DFT results

[DFT-r2SCAN] Ge (No. 227), Ag substituting for Ge at the 90° Shockley partial, Burgers vector 1/6⟨112⟩, line along ⟨110⟩, glide plane (111), core structure: glide set, with the single-period reconstruction, one defect per 16.1 Å of line: shortest interatomic distance from Ag in the bulk crystal (charge state -1) = 2.46 Å, Löwdin charge of Ag in the bulk, charge state -1 = 0.73 e